| Formula | Symmetry | System | Theory | Result |
|---|---|---|---|---|
| hafnium(IV) silicate (HfSiO4) | I41/amd, No. 141 | Ti_Hf–Si_Hf pair, charge +1, spin 1/2, about C1 symmetry | r2SCAN on HSE06 geometries | total net spin on hafnium atoms -0.01 electrons; total net spin on oxygen atoms 1.03 electrons; total net spin on silicon atoms -0.02 electrons; total net spin on titanium atoms 0.00 electrons |
| HfZrO4 | Pc | Rh on Hf's site, polar orthorhombic phase, Hf and Zr in alternate (001) planes, charge +1, spin 1, about C1 symmetry | r2SCAN on HSE06 geometries | total net spin on hafnium atoms 0.00 electrons; total net spin on oxygen atoms 0.93 electrons; total net spin on rhodium atoms 1.05 electrons; total net spin on zirconium atoms 0.01 electrons |
| monoclinic hafnium(IV) oxide | - | Y_Hf–Nb_Hf pair, charge +1, spin 1/2, about C1 symmetry | r2SCAN on HSE06 geometries | total net spin on hafnium atoms -0.05 electrons; total net spin on niobium atoms 0.00 electrons; total net spin on oxygen atoms 1.05 electrons; total net spin on yttrium atoms -0.01 electrons |